When the (010) surface plane of AgCuAu2Sn2 (space group Cmme, no. 67) (slab thickness = 13.3 Å) is calculated with r2SCAN+D3(BJ)+SOC, the density of states N(E) averaged over approximately EF ± 0.2 eV is 0.382 states/eV per atom.
We ran HSE06 hybrid DFT on the (110) surface plane of FeCo2Pt (space group P4mm, no. 99) (slab thickness = 5.6 Å) and found that its density of states N(E) averaged over approximately EF ± 0.2 eV is 0.276 states/eV per atom, its spin polarization ratio near the Fermi energy is -14.99 % and its highest spin moment of any atom is 3.387 μB.
When a neutral Bi vacancy (6-fold site) in Rh3Bi2S2 (space group R-3m) (28-atom cell) is calculated with r2SCAN-L, the density of states N(E) averaged over approximately EF ± 0.4 eV is 0.576 states/eV per atom.
When a neutral missing Zr atom in PbRu2ZrO6 (space group R3, no. 146) (40-atom cell, μi = μi(pure element)) is calculated with DFT-LDA (remark: doubtful: it includes the strain energy of another functional's geometry), the formation enthalpy is 7.01 eV.
We ran TASK on Rb2CuAgHfTe4 (space group C222, no. 21) and found that its electron effective mass m* is 0.60 m₀.
When SrBe2P2 (space group I4/mmm, no. 139) is calculated with DFT (PBEsol), the computed bandgap energy is 0.59 eV.
We ran MACE-MPA-0 (machine-learned potential) on ScTiCu4Al2 (space group I41/amd, no. 141) and found that its min. optical phonon freq. at Γ (imag. as negative) is 68.62 1/cm.
We ran DFT (PBEsol) on the (11-20) surface plane of MgPbF6 (space group R-3, no. 148) (slab thickness = 5.3 Å) and found that its ionization potential is 9.24 eV.
When Te replacing Cl (site 2 of 2) in Cs2ZrI3Cl3 (space group Fmm2, no. 42) (dopant: Te, 16.7%) is calculated with DFT (PBEsol) (remark: doubtful), the net spin magnetization integrated over the cell is 0.111 μB and the highest spin moment of any atom is 0.039 μB.
When MgGa2Te4 (space group R-3m, no. 166) is calculated with SCAN+rVV10, the computed energy of the lowest unoccupied state relative to the highest occupied state is 0.108 eV.
When the (11-20) surface of LiCeCu2P2 (space group P-3m1) (4.0 Å film) is calculated with optPBE-vdW (remark: doubtful: it includes the strain energy of another functional's geometry), the surface formation energy is 1.11 J m-2.
We ran HISS on the (001) surface plane of Ni3Ge4 (space group C2/m, no. 12) (slab thickness = 14.0 Å) (remark: doubtful: it includes the strain energy of another functional's geometry) and found that its surface formation energy is 1.30 J m-2.